## cubic O₃Sc₂ in Ia-3, N_O–Hᵢ complex, ground-state configuration in each charge state
r²SCAN results
remark: the pair may not be bound; the supercell may bias an open shell's anisotropy; not checked against measurements
lowest (most negative or least positive) strain derivative of the formation energy among defect orientations, (001) biaxial tension, charge state +3, Fermi level at the valence band maximum: -208 meV/%
largest (most positive) strain derivative of the formation energy among defect orientations, (001) biaxial tension, charge state +3, Fermi level at the valence band maximum: -21 meV/%
strain sensitivity of the defect formation energy under [110] uniaxial tensile stress, signed minimum over orientations (q = +3, Fermi level at VBM): -99 meV/%
max. dE_f/dε over orientations (uniaxial stress ∥ [110], tensile ε > 0, q = +3, EF = E_VBM): 21 meV/%

## β-N₄Si₃, C_N–Si_N complex, charge -1, spin 1/2, on the N site with 3 Si at a mean 1.73 Å and the N site with 3 Si at a mean 1.73 Å, about C1 symmetry, nucleus: Si with 3 N at 1.73 to 1.76 Å and 1 Si at 2.11 Å, with the most spin
DD-PBE0 on HSE06 geometries results
remark: this charge is never the stable one; the isotropic part lacks core polarization
isotropic hyperfine constant a(²⁹Si): -102 MHz
silicon-29 dipolar hyperfine coupling constant (A∥ − A_iso)/2: -12.4 MHz

## uncovered Pt(111) surface, reaction Pt(MeCp)Me3 → C9H15Pt* + H* (dissociative adsorption), surface cell area 1.07 nm²
RPBE//r2SCAN+rVV10 results
remark: not checked against measurements; a more strongly bound state lies off this path; its electronic state is in doubt
adsorption energy of the reactant before it reacts (negative values mean binding): 0.30 eV

## beta-Ga₂O₃ in C2/m, As_Ga, charge +1, spin 1/2, on the Ga site with 4 O at a mean 1.84 Å, about Cs symmetry, nucleus: As with 4 O at 1.77 to 1.92 Å, part of the defect and with the most spin
r2SCAN on HSE06 geometries results
remark: this charge is never the stable one
eQV_zz/h at the ⁷⁵As nucleus: -42.5 MHz
atomic spin population (Voronoi partitioning): 0.317 electrons

## TaN in P-6m2, I migration by the interstitial mechanism, at rest I takes a site of N and pushes that atom out
r2SCAN+rVV10 on rescaled r2SCAN geometries results
remark: not checked against measurements; the small cell strains the interstitial, raising its energy; the small cell strains the saddle, raising its energy; a lower path may have been missed
Em in the (001) plane (w/o ZPE): 5.91 eV
Em in the (001) plane (incl. r2SCAN ZPE): 5.89 eV

## OH/H-terminated Ge(100)-(2×1) (one of each per dimer, all OH on the same side of the dimer row), Cl atom (bonded to Ge of the surface; accepting an H bond from O) of reacted HCl (split into Cl (on Ge) and H2O (with OH from the slab, with no bond to the surface)), areal coverage of 0.78 per square nanometer
r2SCAN on r2SCAN+rVV10 geometries results
remark: other products may be lower
Bader charge on Cl in the ground state: -0.58 e
QTAIM charge of Cl in the presence of the core hole, including the hole's charge: 0.06 e
core-hole-induced increase in the adsorbate's Bader electron count (overestimates CT): 0.36

## IrCl₃ adsorbed on Ir(111) already carrying 7.8 CH₃ adsorbates per square nanometre, 1.03 nm² surface supercell
optB88-vdW//rev-vdW-DF2 results
remark: the same calculation in rev-vdW-DF2 missed its lab check on clean surfaces
E_ads (negative if bound): -1.94 eV

## amorphous In-Ga-Zn oxide (In:Ga:Zn = 2:3:1), Ga atom (bonded to 4 O; 3.78 Å from the defect) at interstitial H (charge -1; as H on metal; nearest metals In at 1.9 Å, In at 2.0 Å, Ga at 2.7 Å, In at 3.1 Å and Zn at 3.2 Å)
HSE06 on r2SCAN geometries results
remark: such values missed their lab check; a learned potential made the glass; usually not the lowest form at this charge; includes a lasting rearrangement of the glass; the sign means little, as η is near 1
⁷¹Ga quadrupolar coupling constant C_Q: -14.8 MHz

## a free-standing (101) film of 8 cation layers cut from tetragonal (P42/nmc) HfO2, indexed on a 3.6 × 3.6 × 5.2 Å cell, with 4 H2O taken up on each face per 45 Å² cell
PBEsol on r2SCAN+rVV10 geometries results
remark: not checked against measurements; it may have no barrier to the lower form; sensitive to the arrangement of H; only metastable
abs. face-to-face vacuum-level offset: 0.00 eV

## clean Si(001)-(2×1) surface, band of the rock of GeH2 bonded to Ge (mixed with the rock of GeH2 bonded to two Ge; one mode per cell) at the reacting site after the step Ge2H6(g) → Ge2H5* + H* (at neighbouring atoms of two dimers in one row (bare Si and bare Ge)), 2.4 nm² supercell
rev-vdW-DF2 results
remark: the product may have lower forms
wave number (harmonic): 396 cm-1

## wurtzite GaN in P6₃mc, Al_Ga–Mn_Ga complex, charge +1, spin 3/2, about C1 symmetry, nucleus: N with 1 Mn at 1.88 Å and 3 Ga at 2.00 to 2.01 Å, 1.88 Å from the atom with the most spin
r2SCAN on HSE06 geometries results
¹⁴N quadrupole coupling constant e²qQ/h: 1.16 MHz
atomic spin population (Voronoi partitioning): -0.044 electrons

## Mo(110) (clean surface), Co atom (bonded to 3 C and N, and to 3 Mo of the surface) of intact adsorbed Co(CO)3(NO), areal coverage of 0.89 per square nanometer
r2SCAN on r2SCAN+rVV10 geometries results
Bader charge on Co in the ground state: 0.53 e
QTAIM charge of Co in the presence of the core hole, including the hole's charge: 0.38 e
core-hole-induced increase in the adsorbate's Bader electron count (overestimates CT): 0.95